Task: estimate the HSE06 on r2SCAN+rVV10 geometries result for a t-ZrO2 (110) slab in vacuum (P42/nmc, 6 cation layers) (indexed with a = 3.6 Å, b = 3.6 Å, c = 5.2 Å, coverage of 3 H2O per 26 Å² on each surface) (remark: not checked against measurements; the bare film is only metastable; some molecules are loosely bound and turn easily; sensitive to the arrangement of H).
Answer: ionization energy shift with respect to the bare film (referenced to the bulk band edge, average of both faces) -1.92 eV

Q: What does one-shot HSE06 on r2SCAN+rVV10 orbitals and geometries give for a freestanding (001)-oriented monoclinic Hf0.5Zr0.5O2 (P21/c) thin film with a thickness of 6 cation layers (alternating Hf and Zr planes, 3 H2O adsorbed per 27 Å² cell on each surface) (remark: not checked against measurements; some molecules are loosely bound and turn easily; sensitive to the arrangement of H)?
A: The ionization energy shift with respect to the bare film (referenced to the bulk band edge, average of both faces) is -1.13 eV.

Task: estimate the r2SCAN+rVV10 result for a vacuum-separated HfO2 (111) slab containing 5 cation planes and constructed from the nonpolar orthorhombic structure (space group Pbcn) (indexed with a = 4.9 Å, b = 5.7 Å, c = 5.2 Å, coverage of 4 H2O per 48 Å² on each surface) (remark: not checked against measurements; the bare film is only metastable; some molecules are loosely bound and turn easily; sensitive to the arrangement of H).
Answer: ionization energy shift with respect to the bare film (referenced to the bulk band edge, average of both faces) -0.78 eV